Calculated properties

With HSE06-D3(BJ)//r2SCAN+rVV10, we obtain for the reaction O-SiMe2Cl* + NH3 → O-SiMe2(NH2)* + HCl (co-reactant's ligand exchange; following O-H* + SiMe2Cl2 → O-SiMe2Cl* + HCl; the grafted Si is bonded to one O of the surface) on (101) surface of α-cristobalite SiO₂ with 4.9 Q³ silanols per nm² (periodic cell with a 1.63 nm² cross section) (remark: not checked against measurements) a reactant adsorption energy (negative if bound) of -0.70 eV, an energy of reaction ΔEr (reactants and products both separated) of 0.38 eV, an energy of reaction ΔEr at the most favourable site studied (reactants and products both separated) of 0.30 eV, a relative energy of the adsorbed product state before desorption (separated reactants = 0) of -0.16 eV and a desorption energy of the gaseous byproduct of 0.54 eV.